LaIr2Ge2 (1 0 0) surface [P4/nmm], 4.3 Å film; r2SCAN meta-GGA; surface energy σ: 1.36 J/m²
thallium hexafluorogermanate (11-20) surface [P-3m1], 11.6 Å film; N12 (remark: doubtful: it includes the strain energy of another functional's geometry); surface energy σ: 0.12 J/m²